[ωB97M-V//ωB97X-D3(BJ)] the gas-phase abstraction Ru(C6H6)(chd) + Br → Ru(cyclo[CH2CHCHCHCHCH])(C6H6) + HBr, chd: 1,3-cyclohexadiene (remark: this method missed its lab check on transition metals' reaction enthalpies): ΔH_rxn at 298 K = -5.2 kJ mol⁻¹, reaction Gibbs free energy (T = 100 °C, p = 1 bar) = -16.5 kJ mol⁻¹, reaction Gibbs free energy (T = 200 °C, p = 1 bar) = -19.7 kJ mol⁻¹, reaction Gibbs free energy (T = 300 °C, p = 1 bar) = -23.0 kJ mol⁻¹, reaction Gibbs free energy (T = 400 °C, p = 1 bar) = -26.4 kJ mol⁻¹
[LAK on r²SCAN geometries] amorphous Ga-Zn oxide (Ga:Zn = 2:1), O atom (bonded to 2 Ga and 1 Zn at 1.85 to 1.93 Å), defect-free, quenched sample 8 (remark: such values missed their lab check; a learned potential made the glass): NQCC C_Q for ¹⁷O = 5.01 MHz
[LDA] tetragonal (P42/nmc) HfO2 with Sc on 3.12% of the cation sites and P on 3.12% of the cation sites, stress-free, one quasi-random Hf30ScPO64 cell (remark: not checked against measurements; the cell is held, and may deform if free): ε∞ (mean) = 5.15
[HSE06 on r²SCAN geometries] amorphous Ga-Zn-O with Ga:Zn = 5:1, Ga atom (neighbours O at 1.83, 1.83, 1.84 and 1.85 Å; nearest metal Ga at 2.79 Å; 3.03 Å from the defect) at interstitial H (charge +1; as a hydroxyl; nearest metals Ga at 2.4 Å, Ga at 2.5 Å, Ga at 2.9 Å, Ga at 3.0 Å and Ga at 3.0 Å) (remark: such values missed their lab check; a learned potential made the glass): gallium-71 quadrupolar coupling C_Q = -15.7 MHz, asymmetry ηQ of the quadrupole coupling tensor = 0.81
[harmonic transition-state theory on r²SCAN+rVV10//rev-vdW-DF2] reaction Al(CH3O)I2* → AlI2* + CH3O* on Al-terminated D0₂₃-ZrAl3(110) (remark: the same calculation in rev-vdW-DF2 missed its lab check on barriers): log10 of the forward rate constant in s⁻¹ at 200 °C = 4.2, log10 of the forward rate constant in s⁻¹ at 300 °C = 5.8, log10 of the forward rate constant in s⁻¹ at 400 °C = 6.8, log10 kb (s⁻¹ per site, unit coverages) at 300 °C = 7.9, base-10 logarithm of the reactive sticking coefficient at 300 °C = 0.0
[rev-vdW-DF2] Al(CH3CH(CH2)CH3)2(CH2CHCH2)* → Al(CH3CH(CH2)CH3)(CH2CHCH2)* + CH3CH(CH2)CH3* step on an Al-terminated NiAl(100) slab (remark: this method puts whole depositions too far uphill): reaction energy E_rxn, non-interacting separate adsorbates = -0.60 eV
[HISS] substitutional carbon (C_O) near the interface in an amorphous SiO2-on-InGaZnO4 stack, both layers amorphous, 2.2 Å into the amorphous InGaZnO4 from interface 2 (remark: one site in one model; a metastable level in HSE06; includes a wider rearrangement of the stack; an unsure charge correction; the same calculation in HSE06 missed its lab check): ε(+3/+2) − E_VBM, a-InGaZnO4 = 1.67 eV
[HSE06 on r²SCAN+rVV10 geometries] antipolar orthorhombic Pbca Hf0.5Zr0.5O2 with a magnesium cation fraction of 6.25% and a compensating oxygen-vacancy concentration of 3.12% of O sites, clamped to the polar phase's (111) plane at +2% biaxial strain, in its own lowest orientation, one quasi-random Hf15Zr15Mg2O62 cell (remark: not checked against measurements): ΔE vs. polar Pca21 film = -1.8 meV per formula unit
[r²SCAN+rVV10] hydroxylated hexagonal La2O3(0001), with 10.0 OH per nm², etch step HF(g) → F (on 1 La) + H (on 1 OH), with the surface's La-O parted (HF splitting its H-F bond, starting over La and O), 1.20 nm² cell (remark: the surface has many forms, and lower ones may exist; the surface is metastable, as it has a lower form): vibrational zero-point correction to ΔE_ads of the unreacted molecule = 0.06 eV, ZPE(product) − ZPE(separated reactants) = 0.10 eV
[HSE06] 2H-WSe2, complex of a missing W atom and an interstitial H atom, 2H polytype, at the measured lattice, charge -2, Cs but nearly C2v symmetry, local vibrational mode: the 3rd highest of 3, a bend or wag of H across its bonds to W and W: harmonic vibrational frequency = 820 cm^-1
[r2SCAN] HfZrO4 (Pc, no. 7), complex of Sc at the Hf position and Si at the Hf position, polar orthorhombic phase, Hf and Zr in alternate (001) planes, charge -1, C1 symmetry, local vibrational mode: the highest of 3, mainly a stretch of O-Si (remark: its lab check passed, but had no case like this; the structure may be metastable in r2SCAN): harmonic vibrational frequency = 885 cm^-1, ω_harm (defect ²⁸Si → ³⁰Si) = 881 cm^-1, ω_harm (¹⁶O→¹⁸O, one O at 1.67 Å from defect Si) = 855 cm^-1
[ωB97M-V//r²SCAN+rVV10] H/InN(0001), with the reaction site excluded from the H coverage, reaction NH3(g) + Cl* → NH2* + HCl(g) (exchange with a surface group; the molecule's H atom bonds to the surface group's Cl atom, and the rest of the molecule stays on the surface) at a surface In atom, H on three top atoms in four, a neighbouring In bears H, 1.30 nm² cell (remark: not checked against measurements; a lower path may exist; no saddle was found): Ea from the adsorbed state = 2.65 eV